Fe₅Ga₂Al intermetallic (I4/mmm) by r2SCAN -> wavelength of the reflectance dip 630 nm, dip reflectivity R_dip 47 %
CuSb₂F₁₂ (P-1) by r2SCAN+U+rVV10 -> E above hull 0.0 meV per atom, mass density 4.67 g/cc, formation energy with SOC -2.350 eV per atom
Zn₃(AsO₄)₂ (P2₁/c) by r2SCAN shifted to the HSE06 gap -> refractive index n (λ → ∞) 1.79, high-frequency relative permittivity 3.20, n(589 nm) 1.81, long-wavelength refractive-index anisotropy 0.022, Δn(589 nm) 0.022, Abbe number (ν_d) 43
C₁₂H₄CoS₁₂ (P-1) by r2SCAN+rVV10 -> enthalpy of formation 0.19 eV per atom
ThCr2Si2-type SrCo₂P₂ by r2SCAN -> main component V_zz of the EFG tensor at Sr -2.87 ×10²¹ V/m², EFG asymmetry (Sr) 0.00, magnitude of the Sr quadrupole coupling constant 21.2 MHz, highest-frequency Sr NQR line 3.53 MHz, main component V_zz of the EFG tensor at Co -1.50 ×10²¹ V/m², EFG asymmetry (Co) 0.00
LaFe2Ga (Pmma) by r2SCAN -> first-neighbor distance r(Fe–Fe) 2.46 Å, minimum iron–gallium bond distance d_min 2.54 Å, minimum lanthanum–iron bond distance d_min 2.98 Å
yttrium cobalt germanide Y₃CoGe₇ (Amm2) by r2SCAN -> real part of the dielectric constant at a wavelength of 633 nm -1.6, absorptive part ε_2 of the complex permittivity for 633 nm light 26
cesium strontium plutonium oxide Cs₂SrPu₂O₇ (I4/mmm) by r2SCAN -> VB1–VB2 splitting in the spin channel of the VBM 0.12 eV
La₂YFeSn intermetallic (P4/mmm) by r2SCAN -> net magnetization 0.00 μ_B/atom
strontium platinum copper germanide SrPtCuGe₂ (I-4m2) by r2SCAN -> main component V_zz of the EFG tensor at Sr -1.58 ×10²¹ V/m², EFG asymmetry (Sr) 0.00, magnitude of the Sr quadrupole coupling constant 11.6 MHz, highest-frequency Sr NQR line 1.94 MHz, main component V_zz of the EFG tensor at Cu 0.84 ×10²¹ V/m², EFG asymmetry (Cu) 0.00
strontium calcium platinum germanide Sr₂CaPt₄Ge₃ (P-4m2) by r2SCAN -> mean Bader effective charge Q_B of Sr 1.43 e, mean Bader effective charge Q_B of Ca 1.30 e, mean Bader effective charge Q_B of Pt -1.12 e, mean Bader effective charge Q_B of Ge 0.11 e
Ni₅Rh₂Zn intermetallic (Fmmm) by r2SCAN -> volume 11.8 Å³ per atom
LaNi2Zn10 (Fmmm) by r2SCAN -> calculated VBM–CBM gap 0.00 eV
rubidium lead vanadium chloride RbPbVCl₆ (P312) by r2SCAN+U+rVV10 -> saturation magnetization 0.083 T
LaMgCu₂Ga₂ intermetallic (P-3m1) by r2SCAN -> main component V_zz of the EFG tensor at Ga 3.96 ×10²¹ V/m², EFG asymmetry (Ga) 0.00, magnitude of the Ga quadrupole coupling constant 16.4 MHz, highest-frequency Ga NQR line 8.18 MHz
Ca3Pd7In2 (R-3m) by r2SCAN -> real part of the dielectric constant at a wavelength of 633 nm -5.9, absorptive part ε_2 of the complex permittivity for 633 nm light 16